We ran RPBE on r²SCAN geometries on Ta diffusion by exchange with a vacancy in Mo3Si in Pm-3n (substitutional on the Mo site, paired with V_Mo) (remark: not checked against measurements) and found that its solute-vacancy binding energy (positive if they attract) is 0.15 eV.
We ran HSE06 on r²SCAN+rVV10 geometries on a coherent, periodic (110) multilayer of perovskite-phase SrTiO3 and SrZrO3 (repeating sequence of 1 then 3 cation planes, unstressed cell) (remark: not checked against measurements) and found that its energy relative to 0.25 perovskite SrTiO3 + 0.75 perovskite SrZrO3 is 49.4 meV per formula unit.
We ran rev-vdW-DF2 on r²SCAN+rVV10 geometries on the reaction Si-O + H2S → Si-SH + H-O of one molecule with one Si-O bond in amorphous SiOC (9 at.% C, no H, modeled as Si42C10O64) (lowest identified by screening such bonds) (remark: the same calculation in r2SCAN+rVV10 missed its lab check on reaction energies; the glass is a bond-switching model) and found that its reaction energy (from the free gas and the empty glass, negative if favourable) is -0.61 eV.
When the transition state of the gas-phase ligand exchange BBr2CH3 + Al(CH3)3 → BBr(CH3)2 + Al(CH3)2Br (singlet path) is calculated with ωB97X-D3(BJ), the B-Br distance (breaking bond) is 1.98 Å, the B-Br Mayer bond order (breaking bond) is 1.03, the Al-C distance (breaking bond) is 2.00 Å, the Al-C Mayer bond order (breaking bond) is 0.90, the B-C distance (forming bond) is 2.53 Å and the B-C Mayer bond order (forming bond) is 0.21.
When an ordered monolayer of the phosphonic acid C11H25O3P (R-PO(OH)2 → RPO3H* + ½ H2, R = undecyl) on bare Al(111) (4.15 molecules per nm², 2 per cell) is calculated with rev-vdW-DF2, the number of gauche bonds in the tails is 0 per cell, the mean number of bonds to the surface is 2 per molecule and the mean bond length from the molecule's O to the surface's Al is 1.94 Å.
We ran PBEsol (partly with r²SCAN force constants) + T-matrix and Boltzmann transport on La on Si's site in 4H-SiC in P63mc (4H polytype, quasi-cubic (k) Si site, neutral, 1 unpaired electron, 1e20 defects/cm³, averaged over directions) (remark: the same calculation in r2SCAN missed its lab check; leaves out scattering by the defect's spin or reorientation; from a small supercell, whose images affect the defect strongly; the force constants are rough; sensitive to a small gap between the defect's levels) and found that its reduction of the lattice thermal conductivity at 300 K is 73 % and its added thermal resistivity at 300 K is 6.5 m K/kW.
When an N atom (bonded to 1 Si at 1.88 Å and 3 Ga at 1.89 to 1.97 Å; bonded to the added Si; 1.6 Å into the GaN from the interface at the Ga face (0001) of GaN) at a Ga dangling bond (backed by three N) with Si in place of the Ga (charge 0; 0.6 Å into the GaN from the interface at the Ga face (0001) of GaN) in a stack of SiO2/GaN stack with interfaces on the polar GaN faces is calculated with PBEsol ΔSCF on HSE06 geometries (remark: atoms' shifts narrowly missed their lab check; one small model of the interface), the core-level N 1s binding-energy shift (relative to the mean line inside the GaN without the defect) is -0.35 eV, the initial-state part of the N 1s shift (relative to the mean line inside the GaN without the defect) is -0.42 eV and the final-state (screening) part of the N 1s shift (relative to the mean line inside the GaN without the defect) is 0.07 eV.
When an In atom (bonded to 6 O; 2.42 Å from the defect) at interstitial H (charge -1; as a hydroxyl; nearest metals In at 2.4 Å, Ga at 2.5 Å, In at 2.8 Å, In at 2.8 Å and In at 3.2 Å) in amorphous In-Ga-Zn oxide (In:Ga:Zn = 2:1:1) is calculated with HSE06 on r²SCAN geometries (remark: such values missed their lab check, which had only other elements; a learned potential made the glass; it may ionize in a larger cell; metals trap two of the electrons, and in HSE06 such forms are almost never as stable as charge +1; includes a lasting rearrangement of the glass), the quadrupole coupling C_Q of ¹¹⁵In is 183 MHz.
We ran r2SCAN meta-GGA on La diffusion by exchange with a vacancy in Au in Fm-3m (substitutional on the Au site, paired with V_Au) and found that its Bader charge of La (at the transition state) is 1.67 e, its magnetic moment of La (at the transition state) is 0 μB, its relaxation volume (at the transition state) is 12.0 Å³ and its shortest La-Au distance (at the transition state) is 2.98 Å.
We ran r2SCAN meta-GGA on antipolar orthorhombic (Pbca) ZrO2 with Er on 6.25% of the cation sites and compensating vacancies on 1.56% of the O sites (clamped to the polar phase's (111) plane at -2% biaxial strain, in its own lowest orientation, one quasi-random Zr30Er2O63 cell) (remark: not checked against measurements) and found that its shortest edge of the pseudocubic cell is 5.026 Å, its middle edge of the pseudocubic cell is 5.092 Å and its longest edge of the pseudocubic cell is 5.243 Å.
We ran r2SCAN meta-GGA on substitutional vanadium in Zr in P63/mmc (remark: not checked against measurements) and found that its solution energy (against bulk V) is 0.80 eV.
When Mn_{i} in ordered AlSb0.125As0.875 in F-43m (alloy with an ordered atomic arrangement) is calculated with r²SCAN with HSE06 band edges (remark: a lower state may be missing; less sure for a partly filled d or f shell), the transition level above valence band (+2/+1) is 1.12 eV, the transition level below conduction band (+2/+1) is 0.53 eV, the transition level above valence band (+1/0) is 1.61 eV and the transition level below conduction band (+1/0) is 0.04 eV.
We ran DFT (PBEsol) on interstitial As in rhombohedral LaAlO3 in R-3c (in the lowest form on its migration path) (remark: rough, as the host's stress is far from linear; not checked against measurements) and found that its relaxation volume (charge +3, Fermi level at the valence band top) is 25.8 Å³ and its relaxation volume (charge +3, Fermi level at the conduction band bottom) is 22.3 Å³.
We ran r²SCAN+rVV10 on the etch step (*CH2)SiF3 + HF(g) → *CH3 + SiF4(g) (HF breaking the last Si-C back bond) on α-cristobalite SiO2(101) surface with 4.9 single silanols/nm² (supercell cross-section 1.63 nm²) (remark: this method missed its lab check on barriers) and found that its activation barrier (from the adsorbed state) is 1.82 eV, its transition-state energy (relative to the separated reactants) is 1.22 eV and its reverse barrier (from the adsorbed products) is 2.50 eV.
When a Zn atom (neighbours O at 1.96, 1.99 and 2.04 Å; H at 1.60 Å; nearest metal In at 3.06 Å; 1.6 Å from the defect) at an O vacancy holding one H (charge -1; as H on metal; the missing O was bonded to 2 In and 2 Zn; nearest metals Zn at 1.7 Å, In at 2.2 Å, Zn at 2.3 Å, In at 2.6 Å and Zn at 3.7 Å) in In-Ga-Zn oxide (amorphous, 3:1:1 metal atomic ratio) is calculated with HSE06 ΔSCF on r²SCAN geometries (remark: not checked against measurements; a learned potential made the glass; it may ionize in a larger cell; metals trap two of the electrons, and in HSE06 such forms are almost never as stable as charge +1; without the cell's charged background, about 0.2 eV higher per unit of positive charge), the core-level Zn 2p binding-energy shift (relative to its element's mean in the defect-free film) is -0.34 eV.
When a 180° domain wall on the (010) plane of Pca2_1 ZrO2 (tetragonal mode not reversed, polar layers unshifted, strain ⊥ P: +3% along a, 0% along b) is calculated with LDA on r²SCAN+rVV10 geometries (remark: not checked against measurements; may be far too low, as this method favours a form midway through the step), the barrier for the whole wall to move one step (with oxygen staying in its cation tetrahedron) is 32.1 mJ/m².
We ran r²SCAN ΔSCF on r²SCAN+rVV10 geometries on a C atom (bonded to H and 2 C; one of 3 alike) of intact adsorbed aniline on pristine p(2×2)-reconstructed Si(100) with buckled dimers (surface concentration Γ = 0.85 nm⁻²) (remark: not checked against measurements; less sure, as electrons probably drifted into a level that the hole pulls down) and found that its core-level C 1s binding-energy shift (relative to C bonded to H and 2 C in gaseous aniline, a mean over 3 such atoms) is -0.30 eV and its final-state (screening) part of the C 1s shift (relative to C bonded to H and 2 C in gaseous aniline, a mean over 3 such atoms) is -1.83 eV.
When near-interface Zn_Hf in an a-HfO2/a-InGaZn4O7 stack (interface 2, 1.0 Å into amorphous HfO2, O coordination 7, Fermi energy at the top of the a-InGaZn4O7 valence band, referenced to hcp Zn and hcp Hf) is calculated with r2SCAN meta-GGA (remark: one site in one model; not converged with the cell's size; not checked against measurements), the formation energy (charge -2) is 11.22 eV.
When F_{i} in N3Nb4 in I4/mmm (F on the N site with the host atom pushed off it, p(HF) = p(H2) = 1 bar, assuming no compound formation) is calculated with r2SCAN meta-GGA (remark: not checked against measurements; the lowest interstitial has a host atom off its site, which may take a high barrier to reach), the log10 of the solubility in F atoms per host atom (100 °C) is -25.9, the log10 of the solubility in F atoms per host atom (400 °C) is -16.2 and the log10 of the solubility in F atoms per host atom (800 °C) is -11.6.
When Pd on Si's site in beta-Si3N4 in P63/m (charge 0, spin 1, about C1 symmetry, nucleus: Pd with 4 N at 1.88 to 2.05 Å, part of the defect and with the most spin) is calculated with HSE06 hybrid DFT (remark: the ground state is unsure), the net spin on the atom (in its Voronoi cell) is 0.828 electrons, the net s spin on the atom (in its PAW sphere) is -0.004 electrons, the net p spin on the atom (in its PAW sphere) is 0.043 electrons, the net d spin on the atom (in its PAW sphere) is 0.731 electrons and the net f spin on the atom (in its PAW sphere) is 0.002 electrons.
We ran PBE0-D3(BJ)//ωB97X-D3(BJ) on dissociative electron attachment to gas-phase Fe(CO)4(PF3) forming PF3⁻ and Fe(CO)4 (remark: not checked against measurements; the double hybrid and the other functionals disagree; a ground state's spin is unsure) and found that its thermochemical threshold energy at 0 K is 1.75 eV.
When H_{i}–Hf_{Y} in C-type O3Y2 (charge -1, spin 1/2, on the Y site with 6 O at a mean 2.28 Å, about C1 symmetry, nucleus: Y with 6 O at 2.23 to 2.45 Å, with the most spin) is calculated with r²SCAN on HSE06 geometries (remark: hardly checked against measurements for such a metal; the orbital term is left out, and may be large; the isotropic part lacks core polarization), the isotropic ⁸⁹Y hyperfine coupling a is -32.4 MHz and the axial ⁸⁹Y hyperfine coupling b (A∥ = a + 2b) is -3.96 MHz.
We ran HISS on N on O's site near the interface of amorphous HfO2 on amorphous In3GaZn2O8 (0.5 Å into the amorphous In3GaZn2O8 from interface 1, at a site bonded to 1 Ga + 1 Hf + 1 Zn) (remark: one site in one model; a metastable level in HSE06; the glass itself may hold the carrier; includes a wider rearrangement of the stack; not converged with the cell's size; its depth differs with its charge; the same calculation in HSE06 missed its lab check) and found that its transition level above valence band of amorphous In3GaZn2O8 (+5/+4) is 2.43 eV.
When an O atom (bonded to 3 In; 1.71 Å from the defect) at interstitial H (charge -1; as a hydroxyl; nearest metals Ga at 2.5 Å, In at 2.7 Å, In at 2.9 Å, In at 2.9 Å and In at 2.9 Å) in In-Ga-Zn oxide (amorphous, 10:1:1 metal atomic ratio) is calculated with r2SCAN meta-GGA (remark: not checked against measurements; a learned potential made the glass; metals trap two of the electrons, and in HSE06 such forms are almost never as stable as charge +1; without the cell's charged background, about 0.2 eV higher per unit of positive charge; with the core hole its sign may differ), the initial-state O 1s binding-energy shift (relative to its element's mean in the defect-free film) is -0.11 eV and the initial-state O 1s binding-energy shift (relative to the same atom without the defect) is 0.34 eV.